Simulation summary

| Compound | Space group | Case | Functional | Remark | Result |
|---|---|---|---|---|---|
| HfNb2VC4 | R3m | neutral Nb vacancy (site 1 of 2), 32-atom cell | GGA-PBE | - | electronic density of states near the Fermi level (within about 0.4 eV) 0.343 states/eV per atom |
| GaAl2BAs4 | Pm | neutral arsenic monovacancy (site 2 of 4), cell size N_atoms = 32 | GGA-PBEsol | doubtful: the moment doesn't fit the electron count, so bands are partly filled on this k-mesh | total magnetic moment per cell 0.687 μB; largest on-site spin moment 0.069 μB |